Calculated properties

rev-vdW-DF2 run on CH₂CCH(CH₂)O on Rh(100) (remark: this method missed its lab check) finished: reaction energy to form it from the gases CH₄, H₂O and H₂ = 3.77 eV
r²SCAN run on interstitial C near the interface of SiO2 on the polar faces of 4H-SiC (model 3), 4.8 Å into the amorphous SiO2 from interface 1, the Si face, (0001), of 4H-SiC against SiO2, bonded to 1 O + 1 Si at charge +2, bonded to 1 O + 2 Si at charge -2, Fermi level at the VBM of 4H-SiC, against graphite (remark: one site in one model; includes a wider rearrangement of the stack; its depth differs with its charge; not checked against measurements) finished: E_form(q = +1) = 4.53 eV, E_form(q = -1) = 7.03 eV
rev-vdW-DF2 run on SiI₂N(C(CH₃)(NCH(CH₃)₂))(CH(CH₃)₂) adsorbate on the Co/Si-terminated CoSi₂(110) slab (remark: this method missed its lab check) finished: formation energy against CH₄(g), NH₃(g), SiH₄(g), HI(g) and H₂(g) = 2.71 eV
optB88-vdW//rev-vdW-DF2 run on HCOO on EtCp-precovered Ir(211) (1.6 EtCp/nm²), slab cell with a surface area of 1.82 nm² (remark: the same calculation in rev-vdW-DF2 missed its lab check on clean surfaces) finished: reaction energy to form it from the gases H₂O, CH₄ and H₂ = 0.31 eV
RPBE//rev-vdW-DF2 run on Al(C2H5)I adsorbed on Al/Cu-terminated η2-CuAl(001) (axes b < c < a) (remark: the same calculation in rev-vdW-DF2 missed its lab check) finished: formation energy referenced to solid Al and gas-phase CH₄, HI and H₂ = 0.04 eV
optB88-vdW//rev-vdW-DF2 run on SiHOCH(CH₃)₂ surface species on C54-TiSi₂(131) with Si and Ti in the outermost layer (axis lengths a < b < c) (remark: the same calculation in rev-vdW-DF2 missed its lab check) finished: formation energy w.r.t. CH₄(g) + H₂O(g) + SiH₄(g) + H₂(g) = -0.46 eV
r²SCAN run on Ga-site Hf near the a-HfO₂/a-InGa₃Zn₂O₈ interface, 0.7 Å into the amorphous InGa3Zn2O8 from interface 2, at a site bonded to 4 O, Fermi level at the VBM of amorphous InGa3Zn2O8, against hcp Hf and α-Ga (remark: one site in one model; not checked against measurements) finished: E_form(q = +1) = -5.82 eV
r²SCAN run on an O vacancy near the interface of Al2SiO5 on GaN(0001), 0.8 Å into the amorphous Al2SiO5 from interface 1, the Ga face, (0001), of GaN against Al2SiO5, at a site bonded to 2 Al + 1 Ga, Fermi level at the VBM of GaN, against O2 molecules (remark: one site in one model; not checked against measurements) finished: E_form(q = +1) = 3.09 eV, E_form(q = 0) = 5.28 eV
rev-vdW-DF2 run on Ru(CH3C(CH2)CH3)Cl3 adsorbed on Al/Ru-terminated RuAl(110) (remark: this method missed its lab check) finished: formation energy referenced to solid Ru and gas-phase CH₄, HCl and H₂ = -0.36 eV
optB88-vdW//rev-vdW-DF2 run on COOH adsorbed on Mo(321) precovered with 1.8 acac per nm², 1.67 nm² cell, acac: acetylacetonate (remark: the same calculation in rev-vdW-DF2 missed its lab check on clean surfaces; the layer has a lower arrangement that the search missed) finished: reaction energy to form it from the gases H₂O, CH₄ and H₂ = 0.24 eV
rev-vdW-DF2 run on adsorbed Co(CO)₂ on CoAl(110) (mixed Al/Co termination, AlCl precoverage 5.5 nm⁻²), slab cell with a surface area of 0.91 nm² (remark: this method missed its lab check on clean surfaces; the layer rearranges into a higher form than its reference, and a lower one may exist) finished: formation energy referenced to solid Co and gas-phase CH₄, H₂O and H₂ = 2.01 eV
optB88-vdW//rev-vdW-DF2 run on atomic Ni adsorbed on Ni-terminated δ-Ni2Si(100) (axes b < a < c) precovered with 5.7 CO per nm², 1.05 nm² cell (remark: the same calculation in rev-vdW-DF2 missed its lab check on clean surfaces) finished: formation energy against Ni(s) = 0.04 eV, adsorption energy relative to that on the clean surface (positive = destabilized) = 0.02 eV